DFT results

| formula | space group | method | figure of merit zT at 600 K and optimal hole doping, with κl scaled from its 300 K value |
|---|---|---|---|
| Pb2P2S6 | P21/c | derived from AMSET without the carriers' screening of phonons (r2SCAN's bands fitted to HSE06's, with spin-orbit coupling), and from the phonons' Boltzmann equation (r2SCAN+rVV10) | 0.438 |